Computed values

[r2SCAN+rVV10] cubic Sr2AuBi [Fm-3m]: gap slope with pressure = -32.5 meV/GPa, calculated gap slope with log volume = 1.33 eV, calculated least direct gap slope with log volume = -0.82 eV, hydrostatic bulk modulus = 40.9 GPa
[r2SCAN+rVV10] rhombohedral La8Sb3PTe4 [R-3m]: formation energy = -1.76 eV/atom
[r2SCAN meta-GGA] rhombohedral K2Zn(SeO3)2 [R-3m]: formation energy = -1.44 eV/atom
[r2SCAN meta-GGA] tetragonal NiRh4CuGa2 [P4/mmm]: magnetisation = 0.27 T, spin polarisation at Fermi level = -11 %
[r2SCAN+rVV10] Y4BBr6 [C2/c]: field gradient Vzz (B) = -0.12 ×10²¹ V/m², field gradient's asymmetry (B) = 0.98, quadrupole coupling size (B) = 0.119 MHz, highest NQR line (B) = 0.068 MHz
[r2SCAN+rVV10] monoclinic Nb3I7Br [Cm]: electron mass within layers = 3.0 m_e, electron density of states mass = 6.2 m_e, effective density of conduction states at 300 K = 3.9e+20 per cm³, distance to the next conduction band of its spin = 0.14 eV, hole mass = 2.3 m_e, hole mass within layers = 1.5 m_e
[r2SCAN+rVV10] triclinic C3H8Cl5N2NaO2Os [P-1]: gap slope with pressure = -21.2 meV/GPa, calculated gap slope with log volume = 0.34 eV, calculated least direct gap slope with log volume = 0.26 eV, log moment slope with log volume = 0.13, hydrostatic bulk modulus = 16.2 GPa
[r2SCAN meta-GGA] triclinic Cs4GeO4 [P-1]: electron mass (at 5° from [1−10]) = 0.43 m_e, electron mass (along [110]) = 0.73 m_e, electron mass (at 5° from the normal to the ab plane) = 0.82 m_e
[r2SCAN meta-GGA] orthorhombic MgNiCu [Imma]: absorption of a small sphere in water (400 to 700 nm) = 19 μm²/μm³, absorption of a small sphere in water (700 to 1350 nm) = 4.4 μm²/μm³
[HSE06 hybrid DFT] triclinic KRu(PO4)2 [P-1]: calculated band gap = 2.17 eV
[r2SCAN meta-GGA] tetragonal Mg4In15Sn [P4/mmm]: interband ε2 (0.5 eV) = 232, interband ε2 (0.75 eV) = 138, interband ε2 (1 eV) = 102, interband ε2 (1.25 eV) = 55, interband ε2 (1.5 eV) = 31, interband ε2 (2 eV) = 13
[r2SCAN meta-GGA] CaZn5Ga2 [Immm]: density = 6.05 g/cm³
[r2SCAN+U] triclinic SrV(BO3)2 [P-1]: hole mass (at 14° from [110]) = 5.3 m_e, hole mass (at 10° from [011]) = 6.7 m_e, hole mass (at 22° from [101]) = 28 m_e
[r2SCAN meta-GGA] Rb4GeO4 [P21/c]: electron density of states mass = 0.40 m_e, effective density of conduction states at 300 K = 6.4e+18 per cm³, distance to the next conduction band = 1.47 eV, hole mass = 14 m_e, hole density of states mass = 15 m_e, effective density of valence states at 300 K = 1.5e+21 per cm³
[r2SCAN meta-GGA] hexagonal TaIr3 [P63/mmc]: formation energy = -0.74 eV/atom
[r2SCAN meta-GGA] hexagonal LaPtSnH2 [P63/mmc]: unscreened plasma energy of free electrons = 4.22 eV, least unscreened plasma energy over polarisations = 3.45 eV, lowest plasmon = 13.74 eV, sunlight absorbed by an opaque piece = 51 %, daylight through a 10 nm film = 36 %, width of hyperbolic range = 0.00 eV
[r2SCAN+U shifted to the HSE06 gap] triclinic MnP3O9 [P-1]: onset of direct absorption at 1 per μm = 3.51 eV, calculated onset above band gap = 0.03 eV, onset of direct absorption at 10 per μm = 3.55 eV, direct absorption at 589 nm = 0.00 per μm, efficiency of an ideal solar cell 0.5 μm thick by direct absorption = 1.2 %
[r2SCAN meta-GGA] tetragonal YNi4Pd8 [I4/mmm]: plasma frequency = 3.82 eV, rms Fermi velocity = 3.35 ×10⁵ m/s, resistivity times mean free path = 14.0 ×10⁻¹⁶ Ω m², lowest plasma frequency = 3.53 eV, highest plasma frequency = 4.35 eV, resistivity times mean free path along best axis = 10.1 ×10⁻¹⁶ Ω m²
[r2SCAN meta-GGA] tetragonal CaMgGa2 [P4/mmm]: resistivity times mean free path along worst axis = 24.1 ×10⁻¹⁶ Ω m²
[r2SCAN meta-GGA] orthorhombic Mg3Ni2Sn3 [Cmcm], Sn-119 Moessbauer spectrometry: mean isomer shift against CaSnO3 or SnO2 = 1.89 mm/s
[r2SCAN meta-GGA] orthorhombic Y6Ni2Bi [Immm]: resistivity times mean free path along worst axis = 41.5 ×10⁻¹⁶ Ω m²
[r2SCAN meta-GGA] Cs3KRu2O8 [P-3m1]: hole mass (in the ab plane) = 21 m_e
[r2SCAN+U] trigonal LaMnCrO6 [P-31c]: magnetic moment = 0.44 μB/atom
[r2SCAN+rVV10] monoclinic AuSbSe [Cm]: plasma frequency = 3.36 eV, rms Fermi velocity = 6.92 ×10⁵ m/s, resistivity times mean free path = 32.5 ×10⁻¹⁶ Ω m², lowest plasma frequency = 2.62 eV, highest plasma frequency = 3.77 eV, resistivity times mean free path along best axis = 26.7 ×10⁻¹⁶ Ω m²
[r2SCAN meta-GGA] rhombohedral Sb2(PO4)3 [R-3]: net spin moment (with spin-orbit coupling) = 1.00 μB per formula unit
[HSE06 hybrid DFT] BaIn2PaBr8 [P2/m]: calculated least direct gap = 2.99 eV
[r2SCAN+rVV10] monoclinic CsCdAsSe3 [P21/c]: hole mass (at 5° from the normal to the ab plane) = 1.2 m_e, hole mass (at 5° from a) = 3.3 m_e, hole mass (along b) = 4.9 m_e
[r2SCAN meta-GGA] tetragonal Sc4Ir5Al [P4/mmm]: absorption of a small sphere in water (400 to 700 nm) = 20 μm²/μm³, absorption of a small sphere in water (700 to 1350 nm) = 4.5 μm²/μm³
[r2SCAN+rVV10] monoclinic KTl3Pu2Se6 [C2/m]: hole mass (at 6° from c) = 2.0 m_e, hole mass (along b) = 2.5 m_e, hole mass (at 6° from the normal to the bc plane) = 20 m_e
[r2SCAN meta-GGA] orthorhombic Ti2NbSi [Cmcm]: mean Bader charge (Ti) = 0.94 e, mean Bader charge (Nb) = 0.08 e, mean Bader charge (Si) = -1.96 e
[r2SCAN meta-GGA] orthorhombic ScFeB2 [Pnma]: calculated band gap = 0.00 eV
[r2SCAN meta-GGA] orthorhombic PbErCuSe3 [Pnma]: electron density of states mass = 2.4 m_e, effective density of conduction states at 300 K = 9.1e+19 per cm³, distance to the next conduction band = 0.00 eV, hole mass = 0.87 m_e, hole density of states mass = 1.1 m_e, effective density of valence states at 300 K = 3e+19 per cm³